{"compound": "amorphous InGaZnO4 of low density (5.53 g/cm³)", "system": "O atom (neighbours Ga at 1.83 Å (which has 4 O), Zn at 1.93 Å (4 O), Zn at 1.94 Å (4 O); 2.43 Å from the defect) at interstitial H (charge -1; as H on metal; nearest metals Ga at 1.6 Å, In at 2.5 Å, In at 2.5 Å, Zn at 2.6 Å and Ga at 2.6 Å)", "method": "HSE06 ΔSCF on r2SCAN geometries", "remark": "not checked against measurements; a learned potential made the glass; usually not the lowest form at this charge; without the cell's charged background, about 0.2 eV higher per unit of positive charge", "O 1s BE shift vs. mean O BE of the defect-free film [eV]": -0.68}